Calculated properties

ZrTaCoSi2 [#119] / r2SCAN / energy of formation: -0.46 eV per atom
MoCr4Mg [F-43m] / PET-OMat-S (machine-learned potential) / energy of formation: 0.17 eV per atom
CsAg2CdF5 [#71] / PBEsol / energy of formation: -1.68 eV per atom
In2CoNiBi2 [#160] / MACE-MPA-0 (machine-learned potential) / energy of formation: 0.03 eV per atom
Ca4BiSe2Cl [#139] / BLYP / energy of formation: -1.79 eV per atom
HfFeSi [P4/nmm] / r²SCAN+rVV10 / energy of formation: -0.59 eV per atom
MgCd6S7 [#160] / r2SCAN / energy of formation: -0.92 eV per atom
CdHfO3 [R-3] / MACE-MPA-0 (machine-learned potential) / energy of formation: -2.68 eV per atom
Sr2GeF8 [#12] / PET-MAD-S 1.6 (machine-learned potential) / energy of formation: -3.58 eV per atom
CsRbNiC2 [#187] / MS0 / energy of formation: 0.19 eV per atom
Rb2TeO2F4 [#87] / RPA@r²SCAN / energy of formation: -2.21 eV per atom
ordered NbS0.5Se0.5Te [#156] / r²SCAN+rVV10 / energy of formation: -0.79 eV per atom
Sc3Au2Cu [#164] / r²SCAN+rVV10 / energy of formation: -0.68 eV per atom
CdNi2 [#62] / r²SCAN+rVV10 / energy of formation: 0.15 eV per atom
CaGd3Se4 [Cmmm] / SevenNet-0 (machine-learned potential) (remark: not the ground state) / energy of formation: -1.87 eV per atom
Zr10NbW [#2] / PBEsol / energy of formation: 0.05 eV per atom
Pt3Si [#221] / HSE06 / energy of formation: -0.45 eV per atom [expt.: Pt3Si (phase not stated): formation enthalpy -211 kJ/mol (298 K)]
CaScAgTe3 [#63] / PBEsol / energy of formation: -1.04 eV per atom
In4Al3P4Bi3 [#160] / PBEsol / energy of formation: -0.07 eV per atom
Cs6O2ClBr [Cmmm] / PBEsol / energy of formation: -1.39 eV per atom
ordered Al0.5In0.5CrO4 [#164] / MS-PBEl / energy of formation: -1.75 eV per atom
Y2ScGaN4 [C2] / r2SCAN / energy of formation: -1.48 eV per atom
TiNbW2C3 [Cm] / PBEsol / energy of formation: -0.50 eV per atom
C2N2Se3 [#62] / PBEsol+D3(BJ) (remark: doubtful: it includes the strain energy of another functional's geometry) / energy of formation: 0.55 eV per atom
TaNbInSi [P-3m1] / PBEsol / energy of formation: -0.01 eV per atom
CuSn2 [#225] / PET-MAD-S 1.6 (machine-learned potential) / energy of formation: 0.09 eV per atom
C7H5N [#7] / LDA (remark: doubtful: it includes the strain energy of another functional's geometry) / energy of formation: 0.19 eV per atom
Zr4ZnCdO [P-1] / HSE06 / energy of formation: -0.89 eV per atom
Au2ZnGa3 [#224] / MACE-MPA-0 (machine-learned potential) / energy of formation: -0.23 eV per atom
TaMoCo5Ru [#123] / r2SCAN (remark: doubtful: a missing or small moment may come from starting with too little spin, or none) / energy of formation: 0.03 eV per atom
Ag2SiS3 [Cc] / PBEsol / energy of formation: -0.38 eV per atom
Au4Ag2In3 [#12] / PBEsol / energy of formation: -0.13 eV per atom